DFT results

compound, symmetry, case, method, theoretical maximum bandgap in the neighbourhood of the Fermi energy [eV], theoretical E_LUMO − E_HOMO [eV]
triclinic Ga2In2PAs3, P1, "Sn incorporated on the In sublattice (Sn_In) (site 1 of 4), 1 of 8 replaced", r2SCAN+rVV10, 0.440, 0.000